DFT results

ordered PbHgS0.5Te1.5 (C2/m) / DFT-PBEsol / density of electronic states g(E) within roughly 0.2 eV on either side of the Fermi level: 0.320 states/eV per atom